According to r²SCAN+rVV10, La5Na3Cl18 (No. 174) has an E(VB) − E(VB−1) of 0.00 eV.
According to r²SCAN+rVV10, Ba6As2SeS (P21/c) has an electron effective mass mn* (density of states) of 3.8 m₀, an effective density of states in the conduction band at 300 K of 1.8e+20 per cm³, a CB1–CB2 separation within the CBM spin channel of 0.00 eV, a valence-band hole effective mass of 1.5 m₀, a hole density-of-states effective mass of 1.3 m₀ and a valence band effective density of states Nv at 300 K of 3.9e+19 per cm³.
According to r²SCAN+rVV10, GaRa3N3 (No. 176) has a real part ε1 of the complex permittivity for 633 nm light of 6.8 and an imaginary part of the dielectric function at 633 nm of 3.3.
At the DFT (r2SCAN) level, GaCdON (No. 29) shows a formation enthalpy of -0.9 eV per atom.
According to r²SCAN+rVV10, C24H20AsI (No. 82) has a C 2p orbital occupancy per atom of 3.1, a H 1s orbital occupancy per atom of 0.7, a hydrogen 1s band centre (filled states only, valence band top at zero) of -6.64 eV, an As 4s orbital occupancy per atom of 1.1, an arsenic 4s band centre (filled states only, valence band top at zero) of -13.18 eV and an As 4p orbital occupancy per atom of 2.5.
At the DFT (r2SCAN) level, AlGaPtSc (No. 38) shows an elastic tensor component C44 of 49.5 GPa, an elastic tensor component C55 of 73.4 GPa and an elastic tensor component C66 of 95.3 GPa.
According to DFT (r2SCAN), Ga2Zr (No. 65) has an interband contribution to ε2 at 0.5 eV of 43, an interband contribution to ε2 at 0.75 eV of 35, an interband contribution to ε2 at 1 eV of 30, an interband contribution to ε2 at 1.25 eV of 27, an interband contribution to ε2 at 1.5 eV of 27 and an interband contribution to ε2 at 2 eV of 24.
According to DFT (r2SCAN), Sn4P3 (No. 166) has an interband contribution to ε2 at 3 eV of 19 and an interband contribution to ε2 at 5 eV of 6.3.